First-principles data

TiAuGa (Cmcm) was studied in HSE06, where its size of the largest magnetic moment inside any titanium atomic sphere equals 0.39 μ_B. HfPtCu (Cmcm) was studied in r2SCAN, where its dip position in the reflection spectrum equals 490 nm and its minimum reflectance of the dip equals 39 %. Within r2SCAN, CaMgZn11 (C2/m) is found to have a single-crystal elastic constant C44 of 61.8 GPa, a single-crystal elastic constant C55 of 47.8 GPa, a single-crystal elastic constant C66 of 42.5 GPa, a single-crystal elastic constant C15 of 4.0 GPa, a single-crystal elastic constant C25 of -4.9 GPa and a single-crystal elastic constant C35 of -0.9 GPa. CsHgAsO$_4$ (#11) was studied in r2SCAN, where its effective mass of holes in the b direction equals 2.0 m_e and its valence-band hole effective mass at an angle of 5° to a equals 31 m_e. TlAgRuF$_6$ (#5) was studied in r2SCAN, where its electron DOS effective mass equals 27 m_e, its N$_C$ (300 K) equals 3.6e+21 cm⁻³, its energy separation to the next conduction band of the same spin equals 0.00 eV, its hole eff. mass equals 12 m_e, its hole DOS effective mass equals 12 m_e and its effective density of states for holes at T = 300 K equals 1e+21 cm⁻³. Within r2SCAN+rVV10, C$_7$H$_9$N (#15) is found to have an effective mass of holes in the b direction of 1.9 m_e, an effective mass of holes at 7° to the bc-plane normal of 2.6 m_e and a hole effective mass m$_h$* at 7° from [001] of 41 m_e. Within r2SCAN+U, NiIr$_2$F$_9$ (#150) is found to have a Ni 3d PDOS at E$_F$ (states/eV/Ni atom) of 0.011, an Ir 5d PDOS at E$_F$ (states/eV/Ir atom) of 1.21 and a F 2p PDOS at E$_F$ (states/eV/F atom) of 0.10. AgGaCl$_5$ (#15) was studied in r2SCAN+rVV10 shifted to the HSE06 gap, where its calculated excess of the optical onset over the energy gap equals 0.00 eV, its energy at which direct absorption first reaches 10 per micrometre equals 1.50 eV, its direct absorption coefficient at 589 nm equals 2.2 per μm and its photovoltaic efficiency limit of a 0.5 μm film from direct optical transitions equals 29.4 %. Within r2SCAN+U shifted to the HSE06 gap, Mg$_2$FeO$_3$ (#2) is found to have a refractive index at 589 nm nearly normal to the ab plane of 1.87, a refractive index at 589 nm in a direction 42° from the a axis of 1.89 and a refractive index at 589 nm for light polarized at 43° to b of 1.92. CsAuSiSe3 (C2/m) was studied in r2SCAN+rVV10, where its electron effective mass m* equals 0.49 m_e. Within r2SCAN shifted to the HSE06 gap, NaZnUN$_3$ (#11) is found to have a refractive index at 589 nm in a direction 29° from the a axis of 2.33, a refractive index (589 nm, 40° from c) of 3.01 and a refractive index at 589 nm for light polarized along b of 3.04. Within HSE06, Na$_2$Mg$_2$WO$_6$ (#12) is found to have a calculated minimum vertical gap between the valence and conduction bands of 4.83 eV, a calculated band-gap energy (incl. SOC) of 4.74 eV and a calculated lowest direct energy gap with spin–orbit effects of 4.77 eV.